monoclinic ScAl7N8 in Cm, No. 8, point defect Pt_Al, chemically ordered alloy, 2a site, 4 N neighbors, mean bond length 1.91 Å by r2SCAN meta-GGA -> net atomic charge of Pt from Bader analysis, defect charge state +3 1.22 e, net atomic charge of Pt from Bader analysis, defect charge state +2 1.06 e, net atomic charge of Pt from Bader analysis, defect charge state 0 0.62 e, net atomic charge of Pt from Bader analysis, defect charge state -2 -0.12 e, net atomic charge of Pt from Bader analysis, defect charge state -3 -0.54 e